DFT results

r2SCAN+rVV10 predicts that monoclinic Eu$_{3}$Al$_{2}$As$_{4}$ (C2/c) has a bulk modulus of 54 GPa. r2SCAN+rVV10 gives monoclinic BaNiGa (C2/m) a states at the Fermi level of 0.45 per eV per atom. r²SCAN predicts that triclinic SrBiO(AsO$_{4}$) (P$\bar{1}$) has a shear modulus of 28.2 GPa, a Young's modulus of 69.2 GPa, a Poisson ratio of 0.23, a density of 5.94 g/cm³, a hydrostatic bulk modulus of 38.6 GPa and a universal anisotropy index of 2.5. r²SCAN predicts that tetragonal Mo$_{4}$MnSi$_{3}$ (I4/mcm) has a nearest neighbours (Mn–Mn) of 2.41 Å, a nearest neighbours (Si–Si) of 2.41 Å, a nearest neighbours (Mn–Si) of 2.47 Å and a nearest neighbours (Mo–Si) of 2.54 Å.